Relaxed structures from a DFT study of Ni(tmeda)(C2H5)Cl adsorbed on Al-terminated Ni2Al3(10-11)

They can include metastable forms and reference structures, such as a clean host or a free molecule. Learned potentials proposed many of the starting structures, and made any amorphous part.

A slab (Al96C8ClH21N2Ni49), relaxed in rev-vdW-DF2 with the first 80 atoms held:
177
Lattice="14.4624 0 0 -5.5086 13.3723 0 0 0 30" pbc="T T F"
Al 3.022 0.398 6
Al 11.372 2.069 6
Al 5.26 3.741 6
Al -0.852 5.412 6
Al 7.498 7.084 6
Al 1.386 8.755 6
Al 9.737 10.427 6
Al 3.625 12.099 6
Al 5.679 1.039 6.107
Al 8.526 1.554 6.054
Al -0.432 2.711 6.107
Al 2.414 3.226 6.054
Al 7.918 4.382 6.107
Al 10.764 4.897 6.054
Al 1.806 6.054 6.107
Al 4.652 6.569 6.054
Al 10.156 7.725 6.107
Al -1.46 8.24 6.054
Al 4.044 9.397 6.107
Al 6.891 9.912 6.054
Al -2.068 11.068 6.107
Al 0.779 11.583 6.054
Al 6.283 12.74 6.107
Al -5.333 13.255 6.054
Ni 1.365 1.507 7.418
Ni 9.716 3.178 7.418
Ni 3.604 4.85 7.418
Ni -2.508 6.521 7.418
Ni 5.842 8.193 7.418
Ni -0.27 9.864 7.418
Ni 8.081 11.536 7.418
Ni 1.969 13.207 7.418
Ni 10.133 0.478 7.528
Ni 4.022 2.149 7.528
Ni 12.372 3.821 7.528
Ni 6.26 5.492 7.528
Ni 0.148 7.164 7.528
Ni 8.498 8.835 7.528
Ni 2.386 10.507 7.528
Ni -3.725 12.178 7.528
Al 5.819 0.945 8.839
Al -0.292 2.617 8.839
Al 8.058 4.288 8.839
Al 1.946 5.96 8.839
Al 10.296 7.631 8.839
Al 4.184 9.303 8.839
Al -1.928 10.974 8.839
Al 6.423 12.646 8.839
Al 2.973 0.43 8.892
Al 8.477 1.587 8.946
Al 11.324 2.102 8.892
Al 2.365 3.258 8.946
Al 5.212 3.773 8.892
Al 10.716 4.929 8.946
Al -0.9 5.445 8.892
Al 4.604 6.601 8.946
Al 7.45 7.116 8.892
Al -1.508 8.273 8.946
Al 1.338 8.788 8.892
Al 6.843 9.944 8.946
Al 9.689 10.459 8.892
Al 0.73 11.616 8.946
Al 3.577 12.131 8.892
Al -5.381 13.287 8.946
Ni 10.275 0.383 10.257
Ni 4.163 2.054 10.257
Ni 12.514 3.726 10.257
Ni 6.402 5.397 10.257
Ni 0.29 7.069 10.257
Ni 8.64 8.74 10.257
Ni 2.529 10.412 10.257
Ni -3.583 12.083 10.257
Ni 12.932 1.025 10.366
Ni 6.82 2.696 10.366
Ni 0.708 4.368 10.366
Ni 9.058 6.04 10.366
Ni 2.946 7.711 10.366
Ni -3.166 9.383 10.366
Ni 5.185 11.054 10.366
Ni -0.927 12.726 10.366
Al 8.614 1.509 11.646
Al 4.746 6.518 11.643
Al -1.39 8.167 11.644
Al 6.972 9.851 11.645
Al 0.863 11.531 11.643
Al -5.244 13.198 11.639
Al 5.798 0.962 11.715
Al -0.34 2.647 11.745
Al 2.492 3.163 11.655
Al 8.042 4.3 11.702
Al 10.876 4.841 11.695
Al 1.954 5.955 11.67
Al 10.281 7.642 11.726
Al 4.157 9.325 11.716
Al -1.952 10.992 11.71
Al 6.41 12.647 11.688
Al 2.942 0.452 11.776
Al 11.285 2.121 11.791
Al 5.174 3.8 11.772
Al 7.417 7.142 11.772
Al 1.299 8.809 11.783
Al 9.65 10.481 11.77
Al 3.544 12.161 11.783
Al -0.917 5.466 11.864
Ni 13.111 0.897 13.163
Ni 6.985 2.577 13.194
Ni 0.863 4.252 13.216
Ni 9.224 5.927 13.185
Ni 3.131 7.599 13.181
Ni -2.992 9.28 13.184
Ni 5.353 10.936 13.198
Ni -0.748 12.613 13.195
Ni 1.294 1.549 13.274
Ni 9.636 3.259 13.255
Ni 3.525 4.91 13.264
Ni -2.594 6.545 13.326
Ni 5.762 8.251 13.273
Ni -0.359 9.93 13.261
Ni 7.992 11.581 13.264
Ni 1.898 13.274 13.289
Al 8.832 1.407 14.42
Al 2.644 3.076 14.445
Al 1.691 6.126 14.36
Al 4.918 6.395 14.428
Al -1.187 8.039 14.391
Al 7.141 9.743 14.435
Al 1.044 11.405 14.422
Al 6.192 12.826 14.408
Al -5.083 13.073 14.424
Al 3.043 0.391 14.491
Al 5.618 1.083 14.475
Al 11.437 2.152 14.509
Al -0.431 2.677 14.542
Al 5.265 3.729 14.481
Al 7.854 4.417 14.46
Al 7.528 7.082 14.477
Al 10.135 7.754 14.493
Al 1.386 8.739 14.499
Al 3.965 9.44 14.479
Al 9.747 10.404 14.476
Al -2.135 11.114 14.471
Al 3.644 12.097 14.503
Al 10.871 4.803 14.643
Al -0.898 5.322 14.749
Ni 12.504 3.59 16.118
H 12.768 0.613 16.79
C -0.584 5.46 16.811
H 1.465 6.243 16.827
H 1.373 4.465 16.915
Cl 10.454 4.779 16.897
H -1.018 6.452 17.037
C 0.879 5.397 17.246
H 0.256 1.821 17.372
H 11.18 1.058 17.468
H -1.146 4.799 17.512
C 12.255 0.993 17.686
N 12.786 2.325 18.033
C -0.231 2.177 18.293
H 0.996 5.457 18.342
H 12.415 0.277 18.518
H 0.202 3.144 18.573
H 11.175 3.386 18.906
H -0.034 1.437 19.094
H 11.558 5.565 19.193
C 12.026 2.784 19.253
H -1.697 6.787 19.631
H 11.6 1.888 19.742
C -2.15 5.834 19.942
N -1.117 4.81 20.027
C 12.799 3.501 20.358
H -0.833 2.864 20.696
H 0.332 6.173 20.697
H 11.803 5.99 20.92
H 0.721 4.458 20.992
C -0.091 5.199 20.985
H 12.099 3.569 21.226
H -0.488 5.292 22.022

A slab (Al96C8ClH21N2Ni49), relaxed in rev-vdW-DF2 with the first 80 atoms held:
177
Lattice="14.4624 0 0 -5.5086 13.3723 0 0 0 30" pbc="T T F"
Al 3.022 0.398 6
Al 11.372 2.069 6
Al 5.26 3.741 6
Al -0.852 5.412 6
Al 7.498 7.084 6
Al 1.386 8.755 6
Al 9.737 10.427 6
Al 3.625 12.099 6
Al 5.679 1.039 6.107
Al 8.526 1.554 6.054
Al -0.432 2.711 6.107
Al 2.414 3.226 6.054
Al 7.918 4.382 6.107
Al 10.764 4.897 6.054
Al 1.806 6.054 6.107
Al 4.652 6.569 6.054
Al 10.156 7.725 6.107
Al -1.46 8.24 6.054
Al 4.044 9.397 6.107
Al 6.891 9.912 6.054
Al -2.068 11.068 6.107
Al 0.779 11.583 6.054
Al 6.283 12.74 6.107
Al -5.333 13.255 6.054
Ni 1.365 1.507 7.418
Ni 9.716 3.178 7.418
Ni 3.604 4.85 7.418
Ni -2.508 6.521 7.418
Ni 5.842 8.193 7.418
Ni -0.27 9.864 7.418
Ni 8.081 11.536 7.418
Ni 1.969 13.207 7.418
Ni 10.133 0.478 7.528
Ni 4.022 2.149 7.528
Ni 12.372 3.821 7.528
Ni 6.26 5.492 7.528
Ni 0.148 7.164 7.528
Ni 8.498 8.835 7.528
Ni 2.386 10.507 7.528
Ni -3.725 12.178 7.528
Al 5.819 0.945 8.839
Al -0.292 2.617 8.839
Al 8.058 4.288 8.839
Al 1.946 5.96 8.839
Al 10.296 7.631 8.839
Al 4.184 9.303 8.839
Al -1.928 10.974 8.839
Al 6.423 12.646 8.839
Al 2.973 0.43 8.892
Al 8.477 1.587 8.946
Al 11.324 2.102 8.892
Al 2.365 3.258 8.946
Al 5.212 3.773 8.892
Al 10.716 4.929 8.946
Al -0.9 5.445 8.892
Al 4.604 6.601 8.946
Al 7.45 7.116 8.892
Al -1.508 8.273 8.946
Al 1.338 8.788 8.892
Al 6.843 9.944 8.946
Al 9.689 10.459 8.892
Al 0.73 11.616 8.946
Al 3.577 12.131 8.892
Al -5.381 13.287 8.946
Ni 10.275 0.383 10.257
Ni 4.163 2.054 10.257
Ni 12.514 3.726 10.257
Ni 6.402 5.397 10.257
Ni 0.29 7.069 10.257
Ni 8.64 8.74 10.257
Ni 2.529 10.412 10.257
Ni -3.583 12.083 10.257
Ni 12.932 1.025 10.366
Ni 6.82 2.696 10.366
Ni 0.708 4.368 10.366
Ni 9.058 6.04 10.366
Ni 2.946 7.711 10.366
Ni -3.166 9.383 10.366
Ni 5.185 11.054 10.366
Ni -0.927 12.726 10.366
Al 8.607 1.49 11.645
Al 10.83 4.843 11.644
Al 4.705 6.51 11.631
Al 0.857 11.538 11.639
Al -5.253 13.219 11.648
Al -0.313 2.628 11.716
Al 2.524 3.163 11.7
Al 5.179 3.811 11.737
Al 8.045 4.301 11.7
Al -0.968 5.478 11.71
Al 10.246 7.66 11.73
Al -1.369 8.194 11.667
Al 4.158 9.298 11.724
Al 6.974 9.851 11.66
Al -1.938 10.994 11.705
Al 6.392 12.677 11.741
Al 2.929 0.45 11.775
Al 5.767 0.974 11.752
Al 11.279 2.126 11.775
Al 1.874 6.011 11.789
Al 7.403 7.13 11.785
Al 1.311 8.83 11.786
Al 9.651 10.496 11.772
Al 3.546 12.144 11.777
Ni 0.854 4.264 13.133
Ni 6.996 2.568 13.169
Ni 3.517 4.875 13.206
Ni 9.248 5.914 13.236
Ni -2.6 6.596 13.232
Ni -3.013 9.296 13.179
Ni 5.35 10.933 13.195
Ni -0.727 12.609 13.232
Ni 13.13 0.918 13.255
Ni 1.31 1.621 13.287
Ni 9.617 3.252 13.277
Ni 3.122 7.525 13.289
Ni 5.75 8.242 13.3
Ni -0.371 9.922 13.288
Ni 8.011 11.602 13.282
Ni 1.914 13.235 13.267
Al -0.753 5.551 14.349
Al 5.064 6.235 14.328
Al 8.757 1.407 14.441
Al 5.147 3.545 14.396
Al 7.723 4.47 14.417
Al 11.143 4.68 14.399
Al -2.213 11.21 14.434
Al 1.138 11.308 14.395
Al -4.946 13.064 14.386
Al 3.144 0.605 14.463
Al 11.359 2.036 14.473
Al -0.504 2.814 14.501
Al 7.57 7.142 14.502
Al 10.153 7.747 14.517
Al -1.331 8.145 14.503
Al 1.302 8.558 14.476
Al 3.889 9.454 14.451
Al 7.099 9.777 14.46
Al 9.716 10.379 14.49
Al 3.688 12.121 14.496
Al 6.26 12.765 14.516
Al 5.765 0.993 14.573
Al 2.466 3.268 14.749
Al 1.89 5.895 14.795
H 3.75 6.225 15.958
Cl 0.197 2.919 16.691
Ni 1.836 4.59 16.826
C 3.451 5.691 16.899
H 4.199 4.878 16.965
H -1.121 6.344 17.292
H -1.375 4.619 17.677
H 3.05 7.636 17.815
H 4.735 7.093 17.943
C 3.684 6.751 17.974
H 2.499 1.418 18.06
C -1.061 5.585 18.087
H 4.451 2.835 18.258
H 0.685 7.565 18.26
N 0.325 5.515 18.581
H 1.01 1.848 18.924
C 2.1 1.939 18.943
N 2.518 3.349 18.912
H -1.756 5.877 18.902
H 3.502 6.384 18.993
C 3.975 3.374 19.09
H 4.348 4.404 19.1
C 0.652 6.852 19.096
H -0.143 3.618 19.324
H 1.623 6.859 19.598
C 0.42 4.503 19.652
H -0.118 7.19 19.821
H 2.483 1.442 19.858
H 4.271 2.882 20.04
C 1.853 4.109 19.988
H 2.451 5.01 20.185
H -0.076 4.875 20.575
H 1.851 3.52 20.931

A slab (Al96C8ClH21N2Ni49), relaxed in rev-vdW-DF2 with the first 80 atoms held:
177
Lattice="14.4624 0 0 -5.5086 13.3723 0 0 0 30" pbc="T T F"
Al 3.022 0.398 6
Al 11.372 2.069 6
Al 5.26 3.741 6
Al -0.852 5.412 6
Al 7.498 7.084 6
Al 1.386 8.755 6
Al 9.737 10.427 6
Al 3.625 12.099 6
Al 5.679 1.039 6.107
Al 8.526 1.554 6.054
Al -0.432 2.711 6.107
Al 2.414 3.226 6.054
Al 7.918 4.382 6.107
Al 10.764 4.897 6.054
Al 1.806 6.054 6.107
Al 4.652 6.569 6.054
Al 10.156 7.725 6.107
Al -1.46 8.24 6.054
Al 4.044 9.397 6.107
Al 6.891 9.912 6.054
Al -2.068 11.068 6.107
Al 0.779 11.583 6.054
Al 6.283 12.74 6.107
Al -5.333 13.255 6.054
Ni 1.365 1.507 7.418
Ni 9.716 3.178 7.418
Ni 3.604 4.85 7.418
Ni -2.508 6.521 7.418
Ni 5.842 8.193 7.418
Ni -0.27 9.864 7.418
Ni 8.081 11.536 7.418
Ni 1.969 13.207 7.418
Ni 10.133 0.478 7.528
Ni 4.022 2.149 7.528
Ni 12.372 3.821 7.528
Ni 6.26 5.492 7.528
Ni 0.148 7.164 7.528
Ni 8.498 8.835 7.528
Ni 2.386 10.507 7.528
Ni -3.725 12.178 7.528
Al 5.819 0.945 8.839
Al -0.292 2.617 8.839
Al 8.058 4.288 8.839
Al 1.946 5.96 8.839
Al 10.296 7.631 8.839
Al 4.184 9.303 8.839
Al -1.928 10.974 8.839
Al 6.423 12.646 8.839
Al 2.973 0.43 8.892
Al 8.477 1.587 8.946
Al 11.324 2.102 8.892
Al 2.365 3.258 8.946
Al 5.212 3.773 8.892
Al 10.716 4.929 8.946
Al -0.9 5.445 8.892
Al 4.604 6.601 8.946
Al 7.45 7.116 8.892
Al -1.508 8.273 8.946
Al 1.338 8.788 8.892
Al 6.843 9.944 8.946
Al 9.689 10.459 8.892
Al 0.73 11.616 8.946
Al 3.577 12.131 8.892
Al -5.381 13.287 8.946
Ni 10.275 0.383 10.257
Ni 4.163 2.054 10.257
Ni 12.514 3.726 10.257
Ni 6.402 5.397 10.257
Ni 0.29 7.069 10.257
Ni 8.64 8.74 10.257
Ni 2.529 10.412 10.257
Ni -3.583 12.083 10.257
Ni 12.932 1.025 10.366
Ni 6.82 2.696 10.366
Ni 0.708 4.368 10.366
Ni 9.058 6.04 10.366
Ni 2.946 7.711 10.366
Ni -3.166 9.383 10.366
Ni 5.185 11.054 10.366
Ni -0.927 12.726 10.366
Al 2.486 3.176 11.639
Al 6.965 9.87 11.636
Al 5.82 0.962 11.71
Al 8.618 1.509 11.675
Al 11.277 2.121 11.733
Al -0.331 2.65 11.737
Al 10.859 4.807 11.717
Al 1.92 5.968 11.71
Al 4.736 6.508 11.672
Al 7.407 7.166 11.74
Al 10.309 7.618 11.677
Al -1.385 8.187 11.651
Al 4.154 9.33 11.716
Al -1.968 11.001 11.742
Al 0.865 11.535 11.655
Al 6.395 12.659 11.715
Al -5.241 13.194 11.654
Al 2.948 0.459 11.777
Al 5.16 3.789 11.776
Al 7.99 4.331 11.775
Al -0.944 5.482 11.78
Al 1.297 8.815 11.775
Al 9.649 10.474 11.786
Al 3.536 12.16 11.775
Ni 13.104 0.913 13.145
Ni 9.203 5.925 13.146
Ni 7.023 2.612 13.232
Ni 9.643 3.227 13.21
Ni 0.889 4.232 13.229
Ni 3.078 7.614 13.173
Ni -2.987 9.263 13.222
Ni 5.382 10.932 13.226
Ni -0.747 12.618 13.202
Ni 1.308 1.559 13.273
Ni 3.511 4.927 13.29
Ni -2.663 6.531 13.342
Ni 5.732 8.252 13.256
Ni -0.351 9.908 13.284
Ni 7.991 11.596 13.29
Ni 1.896 13.296 13.309
Al 9.906 7.862 14.336
Al 5.544 1.177 14.425
Al 11.432 2.172 14.395
Al 2.812 2.997 14.393
Al 1.636 6.125 14.447
Al 7.37 6.895 14.394
Al -1.167 7.982 14.4
Al 7.27 9.626 14.377
Al 1.043 11.43 14.436
Al 3.003 0.317 14.489
Al -0.426 2.672 14.532
Al 5.415 3.917 14.46
Al -0.979 5.251 14.466
Al 4.746 6.509 14.523
Al 1.402 8.769 14.499
Al 3.973 9.454 14.476
Al 9.807 10.518 14.498
Al -2.063 11.074 14.529
Al 3.654 12.115 14.473
Al 6.192 12.852 14.461
Al -5.155 13.146 14.47
Al 8.783 1.438 14.553
Al 8.098 4.333 14.767
Al 10.756 4.808 14.791
H 9.883 6.661 16.037
Cl 8.461 2.088 16.737
Ni 9.633 4.144 16.793
C 9.941 6.054 16.977
H -2.434 6.616 17.337
H 11.44 1.425 17.367
H 12.789 3.397 17.352
H 8.943 6.249 17.413
C 11.037 6.709 17.813
H 10.834 7.79 17.926
C 12.39 3.68 18.336
H 6.226 4.504 18.336
C 11.088 1.713 18.369
H 12.422 4.769 18.423
H 10.113 1.245 18.528
N 11.006 3.185 18.458
H 6.747 2.821 18.581
H 11.114 6.297 18.828
C 6.772 3.829 19.012
H 11.803 1.329 19.124
H 13.035 3.238 19.123
N 8.156 4.291 19.144
H 7.561 6.308 19.121
H 8.693 2.333 19.609
C 8.146 5.621 19.748
C 10.461 3.566 19.782
H 9.161 6.027 19.838
C 8.958 3.35 19.929
H 6.249 3.814 19.993
H 10.707 4.622 19.956
H 10.983 2.987 20.575
H 7.686 5.601 20.761
H 8.702 3.419 21.012

A slab (Al96C8ClH21N2Ni49), relaxed in rev-vdW-DF2 with the first 80 atoms held:
177
Lattice="14.4624 0 0 -5.5086 13.3723 0 0 0 30" pbc="T T F"
Al 3.022 0.398 6
Al 11.372 2.069 6
Al 5.26 3.741 6
Al -0.852 5.412 6
Al 7.498 7.084 6
Al 1.386 8.755 6
Al 9.737 10.427 6
Al 3.625 12.099 6
Al 5.679 1.039 6.107
Al 8.526 1.554 6.054
Al -0.432 2.711 6.107
Al 2.414 3.226 6.054
Al 7.918 4.382 6.107
Al 10.764 4.897 6.054
Al 1.806 6.054 6.107
Al 4.652 6.569 6.054
Al 10.156 7.725 6.107
Al -1.46 8.24 6.054
Al 4.044 9.397 6.107
Al 6.891 9.912 6.054
Al -2.068 11.068 6.107
Al 0.779 11.583 6.054
Al 6.283 12.74 6.107
Al -5.333 13.255 6.054
Ni 1.365 1.507 7.418
Ni 9.716 3.178 7.418
Ni 3.604 4.85 7.418
Ni -2.508 6.521 7.418
Ni 5.842 8.193 7.418
Ni -0.27 9.864 7.418
Ni 8.081 11.536 7.418
Ni 1.969 13.207 7.418
Ni 10.133 0.478 7.528
Ni 4.022 2.149 7.528
Ni 12.372 3.821 7.528
Ni 6.26 5.492 7.528
Ni 0.148 7.164 7.528
Ni 8.498 8.835 7.528
Ni 2.386 10.507 7.528
Ni -3.725 12.178 7.528
Al 5.819 0.945 8.839
Al -0.292 2.617 8.839
Al 8.058 4.288 8.839
Al 1.946 5.96 8.839
Al 10.296 7.631 8.839
Al 4.184 9.303 8.839
Al -1.928 10.974 8.839
Al 6.423 12.646 8.839
Al 2.973 0.43 8.892
Al 8.477 1.587 8.946
Al 11.324 2.102 8.892
Al 2.365 3.258 8.946
Al 5.212 3.773 8.892
Al 10.716 4.929 8.946
Al -0.9 5.445 8.892
Al 4.604 6.601 8.946
Al 7.45 7.116 8.892
Al -1.508 8.273 8.946
Al 1.338 8.788 8.892
Al 6.843 9.944 8.946
Al 9.689 10.459 8.892
Al 0.73 11.616 8.946
Al 3.577 12.131 8.892
Al -5.381 13.287 8.946
Ni 10.275 0.383 10.257
Ni 4.163 2.054 10.257
Ni 12.514 3.726 10.257
Ni 6.402 5.397 10.257
Ni 0.29 7.069 10.257
Ni 8.64 8.74 10.257
Ni 2.529 10.412 10.257
Ni -3.583 12.083 10.257
Ni 12.932 1.025 10.366
Ni 6.82 2.696 10.366
Ni 0.708 4.368 10.366
Ni 9.058 6.04 10.366
Ni 2.946 7.711 10.366
Ni -3.166 9.383 10.366
Ni 5.185 11.054 10.366
Ni -0.927 12.726 10.366
Al 8.609 1.493 11.648
Al 2.5 3.171 11.639
Al 10.847 4.849 11.637
Al 4.74 6.515 11.642
Al 0.857 11.532 11.639
Al -5.266 13.189 11.642
Al 5.795 0.963 11.714
Al -0.313 2.634 11.705
Al 8.036 4.3 11.702
Al -0.949 5.47 11.749
Al 1.902 5.987 11.739
Al 10.269 7.659 11.732
Al -1.366 8.179 11.712
Al 4.187 9.304 11.673
Al 7.003 9.848 11.728
Al -1.933 10.977 11.704
Al 6.399 12.657 11.724
Al 2.935 0.449 11.789
Al 11.285 2.127 11.774
Al 5.183 3.796 11.78
Al 7.407 7.139 11.789
Al 1.295 8.828 11.75
Al 9.661 10.491 11.816
Al 3.54 12.15 11.78
Ni 13.097 0.934 13.179
Ni 6.991 2.587 13.191
Ni 0.902 4.248 13.189
Ni 9.238 5.918 13.168
Ni 3.111 7.582 13.163
Ni -3.012 9.282 13.248
Ni 5.338 10.94 13.201
Ni -0.732 12.608 13.194
Ni 1.267 1.572 13.277
Ni 9.631 3.237 13.267
Ni 3.553 4.898 13.274
Ni -2.556 6.611 13.327
Ni 5.741 8.288 13.267
Ni -0.388 9.886 13.316
Ni 7.967 11.562 13.307
Ni 1.88 13.263 13.276
Al 8.749 1.41 14.441
Al 2.701 3.032 14.419
Al 7.846 4.476 14.441
Al 11.083 4.703 14.389
Al -0.751 5.501 14.412
Al 4.946 6.431 14.415
Al 1.306 8.603 14.409
Al 3.859 9.475 14.376
Al -2.185 11.152 14.416
Al 1.111 11.329 14.38
Al -5.101 13.067 14.395
Al 3.008 0.362 14.506
Al 5.589 1.095 14.464
Al 11.366 2.036 14.486
Al -0.537 2.804 14.451
Al 5.301 3.751 14.504
Al 1.848 6.03 14.539
Al 7.548 7.191 14.496
Al 10.117 7.725 14.476
Al 3.668 12.143 14.491
Al 6.266 12.774 14.489
Al 9.615 10.356 14.593
Al -1.374 8.177 14.753
Al 6.892 9.844 14.804
Ni 8.669 8.654 16.064
H 10.935 6.607 16.72
C 6.553 9.79 16.845
H 4.372 9.531 16.871
Cl 9.64 10.944 16.913
H 8.798 5.676 16.977
H 5.28 8.01 17.002
N -1.388 8.225 17.023
H 0.416 9.35 16.99
H -1.08 10.329 17.043
H -3.235 9.226 17.096
H 6.538 10.857 17.135
H 0.305 6.975 17.239
H -1.249 6.115 17.297
C 5.285 9.073 17.304
C -0.593 9.417 17.419
H 7.395 9.402 17.463
C -0.728 7.032 17.606
C -2.738 8.413 17.64
C 10.829 7.179 17.659
N 9.389 7.533 17.807
C 8.626 6.271 17.886
H 7.553 6.492 17.955
H 5.146 9.106 18.401
H 11.112 6.499 18.489
H -0.523 9.472 18.52
H -0.73 7.104 18.71
H -2.577 8.763 18.677
H 8.936 5.679 18.77
H 9.638 9.267 19.015
C 9.182 8.273 19.073
H 8.104 8.397 19.24
H 9.608 7.708 19.926
